First-principles data

α-cristobalite SiO$_2$(101) surface with 4.9 Si-CH$_3$ groups per nm², N atom (in F2N; bonded to 2 F, and to C of the surface) of reacted NF3 (split into CH3F2N (with CH3 from the slab, with no bond to the surface) and F (on Si)), surface coverage 0.61 nm⁻² by r²SCAN ΔSCF on r²SCAN+rVV10 geometries (remark: not checked against measurements; other products may be lower; less sure, as electrons probably drifted into a level that the hole pulls down) -> ΔE$_B$(N 1s) relative to N bound to 3 F in NF$_3$(g) -4.95 eV, final-state term of ΔBE(N 1s) vs. gas-phase NF$_3$ (reference N bonded to 3 F) -1.36 eV
β-silicon nitride [P6$_3$/m], Mg–P defect pair (MgSi–PSi), charge -1, atom: N with 1 P at 1.57 Å, 1 Si at 1.70 Å and 1 Mg at 1.98 Å, 1.6 Å from the defect by r²SCAN ΔSCF (remark: such values missed their lab check) -> N 1s core-level shift relative to the same site in the perfect crystal -0.93 eV, N 1s core-level shift with respect to the site-averaged pristine bulk value -0.82 eV, N 1s BE shift due to initial-state effects, relative to the same lattice site in the pristine bulk -0.98 eV, final-state relaxation contribution to the N 1s BE shift from the perfect-lattice value at the same site 0.05 eV